Simulation summary

Crystal & Case & Theory & Remark & Result \\
\hline
CaTiO$_3$ perovskite & (001) film at +3% biaxial strain, space group Pmn21 & DD-PBE0 on r2SCAN+rVV10 geometries & not checked against measurements & calculated energy gap 4.4 eV \\
wurtzite GaN with B on 16.7% of the cation sites & stress-free, one quasi-random Ga40B8N48 cell, lowest unconstrained path found for polarization reversal in 48 formula units & HSE06 on r2SCAN+rVV10 geometries & - & calculated energy gap (at the transition state) 3.3 eV \\
Li and Ga co-doped wurtzite ZnO (25% and 25% of cation sites, respectively) & stress-free, one quasi-random Zn24Li12Ga12O48 cell & hybrid DFT (HSE06) & this method missed its lab check & calculated energy gap (counting any defect levels) 2.3 eV \\
SnS$_2$ monolayer supported on a polar α-In$_2$Se$_3$-like Ga$_2$Se$_3$ monolayer & 1×1 on 1×1 cells, the polar layer strained to fit, the polar layer's dipole away from SnS2, which lies on its sixfold side & HSE06 on r2SCAN+rVV10 geometries & not checked against measurements & calculated energy gap 1.4 eV \\
polar orthorhombic (Pca21) HfO$_2$ with Sm on 12.5% of the cation sites and compensating vacancies on 3.12% of the O sites & stress-free, one quasi-random Hf28Sm4O62 cell, lowest unconstrained path found for polarization reversal in 32 formula units & HSE06 on r2SCAN+rVV10 geometries & 4f levels left out & calculated energy gap (at the transition state) 5.2 eV \\
the 180° domain wall on (110) in polar orthorhombic (Pca21) Hf0.75Zr0.25O2 & with the tetragonal pattern kept and the polar layers shifted by half a cell, cations ordered with one Zr in each 12-atom cell & HSE06 on r2SCAN+rVV10 geometries & not checked against measurements & calculated energy gap (of a single domain, on the supercell's k-mesh) 5.8 eV; calculated energy gap (with the walls, on the supercell's k-mesh) 5.7 eV; valence band maximum referenced to the monodomain VBM 0.10 eV; conduction band minimum relative to that of a single domain -0.01 eV \\
anatase-type TiO$_2$ with 1 Mg on the Ti sublattice and 1 Mg in interstitial positions per 8 formula units & lowest arrangement found, stress-free, space group P1 & HSE06 on r2SCAN+rVV10 geometries & not checked against measurements & calculated energy gap 3.6 eV \\
t-ZrO$_2$:Fe (P42/nmc) with 18.8% Fe on the cation sublattice and 4.69% charge-compensating V_O on the O sublattice & stress-free, one quasi-random Zr26Fe6O61 cell & HSE06 on r2SCAN+rVV10 geometries & not checked against measurements; the tetragonal cell is distorted, and is tetragonal only on average; an electronic state is unsure & calculated energy gap (counting any defect levels) 3.4 eV \\
the 180° domain wall on (010) in polar orthorhombic (Pca21) ZrO2 & with the tetragonal pattern kept and the polar layers in register & r2SCAN+rVV10 & not checked against measurements & calculated energy gap (of a single domain, on the supercell's k-mesh) 4.4 eV; calculated energy gap (with the walls, on the supercell's k-mesh) 4.4 eV; valence band maximum referenced to the monodomain VBM 0.06 eV; conduction band minimum relative to that of a single domain 0.04 eV \\
tetragonal (P42/nmc) HfO2 with Ca on 9.38% of the cation sites and compensating vacancies on 4.69% of the O sites & stress-free, one quasi-random Hf29Ca3O61 cell & hybrid DFT (HSE06) & not checked against measurements; the tetragonal cell is distorted, and is tetragonal only on average; nearer to cubic than to tetragonal & calculated energy gap (counting any defect levels) 5.8 eV \\
polar orthorhombic (Pca21) Hf0.5Zr0.5O2 & (001) film at -3% biaxial strain, one quasi-random Hf16Zr16O64 cell & DFT (PBEsol) & not checked against measurements & calculated energy gap 3.9 eV \\
V-doped t-Hf$_{0.5}$Zr$_{0.5}$O$_2$ (P42/nmc) with 12.5% of cation sites substituted and 3.12% of cation sites vacant for charge compensation & stress-free, one quasi-random Zr14Hf13V4O64 cell & hybrid DFT (HSE06) & not checked against measurements; the tetragonal cell is distorted, and is tetragonal only on average & calculated energy gap (counting any defect levels) 3.8 eV \\
t-Hf$_{0.5}$Zr$_{0.5}$O$_2$:Sc (P42/nmc) with 12.5% Sc on the cation sublattice and 3.12% charge-compensating V_O on the O sublattice & clamped to the polar phase's (001) plane at -2% biaxial strain, in its own lowest orientation, one quasi-random Hf14Zr14Sc4O62 cell & HSE06 on r2SCAN+rVV10 geometries & not checked against measurements & calculated energy gap (counting any defect levels) 5.7 eV \\
perovskite SrTiO$_3$ with 1 Sr replaced by Cd in a supercell of 4 formula units & stress-free, space group P1 & DFT (PBEsol) & not checked against measurements & calculated energy gap 2.2 eV \\
perovskite SrTiO$_3$ with 1 Ti replaced by Zn and 2 Sr by La in a supercell of 4 formula units & lowest arrangement found, stress-free, space group P1 & HSE06 on r2SCAN+rVV10 geometries & not checked against measurements & calculated energy gap 3.3 eV \\
(Al,Nb)-codoped HfO$_2$ in the non-polar Pbcn phase, with Al on 3.12% and Nb on 3.12% of cation sites & stress-free, one quasi-random Hf30AlNbO64 cell & DFT (PBEsol) & not checked against measurements & calculated energy gap (counting any defect levels) 3.6 eV \\
parallel bilayer of GaS on H-MoTe2 in AbA BccB stacking & sites lettered from the bottom, anions in capitals, strained to a common lattice & HSE06 on r2SCAN+rVV10 geometries & not checked against measurements & calculated energy gap 1.5 eV \\
wurtzite AlN with Zn on 12.5% of the cation sites and Si on 12.5% of the cation sites & stress-free, one quasi-random Al36Zn6Si6N48 cell, lowest unconstrained path found for polarization reversal in 48 formula units & HSE06 on r2SCAN+rVV10 geometries & - & calculated energy gap (at the transition state) 3.8 eV \\
polar orthorhombic (Pca21) HfO2 with La on 6.25% of the cation sites, Sc on 6.25% of the cation sites and compensating vacancies on 3.12% of the O sites & stress-free, one quasi-random Hf28La2Sc2O62 cell, uniform polarization reversal through the tetragonal structure & HSE06 on r2SCAN+rVV10 geometries & the tetragonal structure is no minimum here, so the path may pass by others & calculated energy gap (at the transition state) 5.2 eV \\
tetragonal (P42/nmc) Hf0.5Zr0.5O2 with Ge on 6.25% of the cation sites & clamped to the polar phase's (111) plane at -1% biaxial strain, in its own lowest orientation, one quasi-random Hf15Zr15Ge2O64 cell & DFT (r2SCAN) & not checked against measurements; the tetragonal cell is distorted, and is tetragonal only on average & calculated energy gap (counting any defect levels) 4.8 eV \\
rock-salt phase of Al$_{0.67}$Sc$_{0.33}$N containing 4.17 at.% Be (cation basis) and 4.17 at.% O (anion basis) & stress-free, one quasi-random Al30Sc16Be2N46O2 cell & HSE06 on r2SCAN+rVV10 geometries & this method missed its lab check & calculated energy gap (counting any defect levels) 2.6 eV \\
polar orthorhombic (Pca21) Hf$_{0.5}$Zr$_{0.5}$O$_2$ with Sc on 6.25% of the cation sites and compensating vacancies on 1.56% of the O sites & (111) film at +3% biaxial strain, one quasi-random Hf15Zr15Sc2O63 cell, lowest unconstrained path found for polarization reversal in 32 formula units & HSE06 on r2SCAN+rVV10 geometries & - & calculated energy gap (at the transition state) 5.4 eV \\
rock-salt GaN with 12.5% Zr substitution and 4.17% compensating cation vacancies (both per cation site) & stress-free, one quasi-random Ga40Zr6N48 cell & HSE06 on r2SCAN+rVV10 geometries & this method missed its lab check & calculated energy gap (counting any defect levels) 2.9 eV \\
P42/nmc tetragonal ZrO$_2$ containing 12.5% titanium on the metal sites & clamped to the polar phase's (111) plane at +2% biaxial strain, in its own lowest orientation, one quasi-random Zr28Ti4O64 cell & HSE06 on r2SCAN+rVV10 geometries & not checked against measurements; the tetragonal cell is distorted, and is tetragonal only on average & calculated energy gap (counting any defect levels) 4.8 eV \\
Ga-substituted rutile TiO$_2$ with interstitial hydrogen (16-f.u. supercell, 1 Ga_Ti, 1 H_i) & lowest arrangement found, stress-free, space group P1 & DFT-LDA & not checked against measurements; the rutile cell can't hold a distortion that may lower it & calculated energy gap 1.9 eV \\
ZrS$_2$ monolayer supported on a polar α-In$_2$Se$_3$-like Ga$_2$Se$_3$ monolayer & 1×1 on 1×1 cells, the polar layer strained to fit, the polar layer's dipole away from ZrS2, which lies on its sixfold side & HSE06 on r2SCAN+rVV10 geometries & not checked against measurements & calculated energy gap 1.3 eV \\
Sc-substituted AlN in the rocksalt structure (Sc cation-site fraction 50%) & stress-free, one quasi-random Al24Sc24N48 cell & HSE06 on r2SCAN+rVV10 geometries & this method missed its lab check & calculated energy gap (counting any defect levels) 2.0 eV \\
zinc blende GaN with Er on 41.7% of the cation sites & stress-free, one quasi-random Ga28Er20N48 cell & DFT (r2SCAN) & the same calculation in HSE06 missed its lab check; 4f levels left out & calculated energy gap (counting any defect levels) 2.0 eV \\
polar Pca2₁ orthorhombic HfO$_2$ & (101) film at +3% biaxial strain & HSE06 on r2SCAN+rVV10 geometries & not checked against measurements & calculated energy gap 6.0 eV \\
SrZrO$_3$ perovskite & (001) film at -3% biaxial strain, space group P21/m & DFT (PBEsol) & not checked against measurements & calculated energy gap 3.8 eV \\
HfO$_2$ in the antipolar Pbca structure, dual-substituted on the cation sublattice with 12.5% Gd and 12.5% Ta & stress-free, one quasi-random Hf24Gd4Ta4O64 cell & r2SCAN+rVV10 & not checked against measurements; 4f levels left out & calculated energy gap (counting any defect levels) 3.9 eV \\
antipolar orthorhombic ZrO$_2$ (Pbca) with 6.25 cat.% Gd, 3.12 cat.% Si and charge-compensating oxygen vacancies (1.56% of O sites) & stress-free, one quasi-random Zr29Gd2SiO63 cell & r2SCAN+rVV10 & not checked against measurements; 4f levels left out & calculated energy gap (counting any defect levels) 4.2 eV \\